{"compound": "monoclinic Na₂Sb₂(C₂O₄)F₆", "space_group": "No. 15", "method": "HSE06", "theoretical least direct gap [eV]": 4.73}
{"compound": "trigonal HfZrN", "space_group": "No. 156", "method": "r2SCAN", "theoretical band gap [eV]": 0.00}
{"compound": "tetragonal Mg₃Al", "space_group": "No. 139", "system": "no spin", "method": "r2SCAN", "density [g/cm³]": 2.02, "cohesive energy [eV/atom]": 2.16, "states at Fermi level [per eV per atom]": 0.381}
{"compound": "trigonal CaGaGeH", "space_group": "No. 156", "method": "r2SCAN", "formation energy [eV per atom]": -0.53}
{"compound": "rhombohedral SrPaCl₆", "space_group": "No. 148", "method": "HSE06", "theoretical least direct gap [eV]": 3.38}
{"compound": "cubic Hf₂NbIn", "space_group": "No. 225", "method": "r2SCAN", "bulk modulus [GPa]": 129}
{"compound": "tetragonal Mn₄FeAl₅", "space_group": "No. 123", "method": "r2SCAN", "formation energy [eV per atom]": -0.30}
{"compound": "TiV2O4", "space_group": "Fd-3m", "method": "r2SCAN+U", "bulk modulus [GPa]": 181}